First-principles data

compound; space group; system; method; remark; result
body-centered cubic Ti; -; -; LDA; -; "electronic density of states near the Fermi level (within about 0.2 eV) 2.004 states/eV per atom; mean Fermi speed 3.270 10⁵ m/s; total energy with respect to the face-centered cubic phase 37.98 meV/atom"
AlRu₂Mo; Fm3̄m, cubic; lattice parameters set to NbRu₂Al values; PBEsol; -; "electronic density of states near the Fermi level (within about 0.2 eV) 0.977 states/eV per atom; mean Fermi speed 2.389 10⁵ m/s; modulus of rigidity (Hill average) 80.34 GPa; Young's modulus (Voigt–Reuss–Hill average) 215.5 GPa; elastic tensor component C11 300.9 GPa; elastic tensor component C12 189.4 GPa"
NbHfLaNaO₆; F4̄3m, cubic; -; LAK; -; electronic density of states near the Fermi level (within about 0.2 eV) 0.272 states/eV per atom
Cu₆Au; R3̄m, rhombohedral; uniaxial strain ε = -0.5% along [0001]; PBEsol; -; "electronic density of states near the Fermi level (within about 0.2 eV) 0.302 states/eV per atom; ΔE vs. the undeformed cell 0.227 meV/atom"
Bi₂AuMg₄Sb₃; Pm, monoclinic; uniaxial strain ε = -1.2% along [100]; LDA; doubtful; electronic density of states near the Fermi level (within about 0.2 eV) 0.084 states/eV per atom
L12 In₃Sc; -; -; PBE+SOC; -; "electronic density of states near the Fermi level (within about 0.2 eV) 0.498 states/eV per atom; mean Fermi speed 6.307 10⁵ m/s"
PtCoFe; P3m1, trigonal; -; r²SCAN; -; "electronic density of states near the Fermi level (within about 0.2 eV) 0.903 states/eV per atom; mean Fermi speed 3.322 10⁵ m/s; electron spin polarization in an energy window around EF -64.65 %; maximum local spin moment 3.035 Bohr magnetons"
RuSi; Fm-3m; -; PW91; doubtful; electronic density of states near the Fermi level (within about 0.2 eV) 0.284 states/eV per atom
ZrCu₂P₂; P3̄m1, trigonal; +0.8% isotropic strain within the (0001) plane; LDA; -; "electronic density of states near the Fermi level (within about 0.2 eV) 0.135 states/eV per atom; ΔE vs. the undeformed cell 1.646 meV/atom; avg. in-plane stress (+ = tension) 2.213 GPa"
LuCoGa5; P4/mmm; -2% uniaxial strain along [001]; PBEsol; -; electronic density of states near the Fermi level (within about 0.2 eV) 0.304 states/eV per atom
HfZrNbN3; Imm2; +1.5% biaxial strain in the (100) plane; MS2; -; electronic density of states near the Fermi level (within about 0.2 eV) 0.345 states/eV per atom
NbTaAsP; Pmm2, orthorhombic; +1.6% strain along [010], no Poisson relaxation; PBE; -; electronic density of states near the Fermi level (within about 0.2 eV) 0.150 states/eV per atom
NiPtSi₂; Pmn2₁, orthorhombic; -; PBE; -; electronic density of states near the Fermi level (within about 0.2 eV) 0.293 states/eV per atom
TaRuIrCo; Pmmm; -; r²SCAN; -; "electronic density of states near the Fermi level (within about 0.2 eV) 0.761 states/eV per atom; mean Fermi speed 4.084 10⁵ m/s"
RuPBr; P6̄m2, hexagonal; at 1.5 GPa; r²SCAN; -; "electronic density of states near the Fermi level (within about 0.2 eV) 0.367 states/eV per atom; electron spin polarization in an energy window around EF -9.15 %; maximum local spin moment 2.927 Bohr magnetons"
Al₅Ag₂Co; P3̄m1, trigonal; +1.6% strain along [0001], no Poisson relaxation; MS2; -; "electronic density of states near the Fermi level (within about 0.2 eV) 0.380 states/eV per atom; electron spin polarization in an energy window around EF -16.49 %; maximum local spin moment 1.142 Bohr magnetons"